DFT results

## monoclinic HfO2 in P21/c, Be on Hf's site, charge -2
r2SCAN results
Bader charge of O (one atom 1.7 Å from the defect's centre): -1.44 e
Bader charge of O (mean over 2 atoms 1.8 Å from the defect's centre): -1.42 e
Bader charge of O (one atom 2.6 Å from the defect's centre): -1.31 e
Bader charge of O (mean over 3 atoms 2.7 Å from the defect's centre): -1.29 e
Bader charge of Hf (one atom 3.0 Å from the defect's centre): 2.62 e
Bader charge of Hf (mean over 2 atoms 3.3 Å from the defect's centre): 2.65 e

## non-crystalline SiO<sub>2</sub> carrying 4.1 Si-CH<sub>3</sub> terminations per nm² of surface, surface O atom (bonded to 2 Si, and to Hf of the adsorbate; 2.4 Å below the adsorbate-free surface's top heavy atom) beside intact adsorbed Hf(OMe)4, adsorption density 0.69 nm⁻²
r2SCAN on r2SCAN+rVV10 geometries results
remark: one small patch, and a learned potential made the glass
Bader charge of O (ground state): -1.58 e
Bader charge of O (with the core hole, counting its charge): -0.92 e

## clean α-Al<sub>2</sub>O<sub>3</sub>(0001) slab, surface O atom (bonded to 3 Al, and to Ti of the adsorbate; 0.1 Å below the adsorbate-free surface's top heavy atom; one of 3 alike) beside intact adsorbed Ti(OiPr)4, adsorption density 0.73 nm⁻²
r2SCAN on r2SCAN+rVV10 geometries results
Bader charge of O (ground state): -1.60 e
Bader charge of O (with the core hole, counting its charge): -0.94 e
range of the initial-state O 1s shifts over the like atoms (highest less lowest): 0.37 eV

## baddeleyite (zirconium(IV) oxide), pair made of a substitutional F impurity at the O site and a substitutional N impurity at the O site, q = 0, 3-fold and 4-fold coordinated O sites, host O–Zr bond lengths 2.05–2.16 Å and 2.15–2.27 Å, respectively
r2SCAN results
Bader charge of O (one atom 4.8 Å from the defect's centre): -1.31 e
Bader charge of O (one atom 5.1 Å from the defect's centre): -1.35 e
Bader charge of O (one atom 5.2 Å from the defect's centre): -1.36 e

## InGaZnO<sub>4</sub> (indium gallium zinc oxide) in P2/m, no. 10, substitutional Ir impurity at the Ga site, Ga and Zn ordered in rows, charge +2, atom: O with 1 Ir at 1.84 Å, 2 Zn at 2.08 to 2.09 Å and 1 Ga at 2.39 Å, 1.8 Å from the defect
r2SCAN results
Bader charge of O (ground state): -0.97 e
change in the Bader charge of O (from the perfect crystal): 0.33 e

## bixbyite diindium trioxide, pair made of a substitutional Al impurity at the In site and a substitutional Si impurity at the In site, net charge +1, on 6-fold In (In–O distance 2.18 Å) and 6-fold In (In–O distances 2.13 to 2.23 Å) sites
r2SCAN results
Bader charge of O (one atom 3.6 Å from the defect's centre, the higher in value of 2 sorts there): -1.27 e
Bader charge of In (one atom 4.1 Å from the defect's centre): 1.94 e
Bader charge of In (mean over 2 atoms 4.4 Å from the defect's centre): 1.92 e
Bader charge of O (one atom 4.5 Å from the defect's centre): -1.27 e
Bader charge of In (one atom 4.9 Å from the defect's centre): 1.91 e
Bader charge of In (one atom 5.1 Å from the defect's centre): 1.93 e